DFT results

triclinic W₂O₂(PO₄)(P₂O₇) (space group P1̄), (011̄) slab, top layer O, then O (out of 3 O), WOP, O, 2 O (out of 3 O) and O, from the bulk band edges
functional: HSE06
IP: 7.96 eV

(0001) trigonal CaMg₂Bi₂ surface (space group P3̄m1), top layer a half layer of Ca, then Bi, from the bulk band edges
functional: r²SCAN+rVV10
IP: 2.43 eV

(0001) trigonal potassium fluorotitanate surface (space group P3̄m1), top layer K, then 3 F, from the bulk band edges
functional: r2SCAN
IP: 8.48 eV

InAl3As4 (space group P-43m), (100) surface, ending in In (out of InAl) over 2 As, from the bulk band edges
functional: r2SCAN
IP: 4.84 eV

(101̄1) rhombohedral Sr₇CaPt₂O₁₂ surface (space group R32), top layer O, then 2 Sr, from the bulk band edges
functional: HSE06
IP: 3.71 eV

(112̄0) α-silver gallium oxide surface, top layer AgGaO₂, then AgGaO₂, from the bulk band edges
functional: r2SCAN
IP: 5.43 eV

(100) monoclinic silver(I) carbonate surface, top layer 2 O, then 2 Ag, from the bulk band edges
functional: HSE06
IP: 6.18 eV

(111̄) triclinic AgOF surface (space group P1̄), top layer AgOF, then AgOF, from the bulk band edges
functional: HSE06
IP: 6.21 eV

(001) weberite-type Pr₃NbO₇ surface, top layer Pr₂O₃, then 2 O, from the bulk band edges
functional: HSE06
remark: 4f levels left out
IP: 5.16 eV

CoCrO4 (space group Cmcm), (112) surface, ending in O over O, O and CrO, from the bulk band edges
functional: r²SCAN+U
IP: 7.60 eV

(010) triclinic FeB₂O₄ surface (space group P1̄), top layer O, then B, from the bulk band edges
functional: HSE06
IP: 6.56 eV

(010) monoclinic lanthanum zirconate surface (space group C2/m), top layer La, then 2 O, from the bulk band edges
functional: r2SCAN
IP: 5.44 eV